With SCAN+rVV10, we obtain for In3Ga3NP4As (space group P1) (remark: doubtful: it includes the strain energy of another functional's geometry) an energy of mixing from In6NP4As and Ga6NP4As in the R3 structure of -11.93 meV/atom.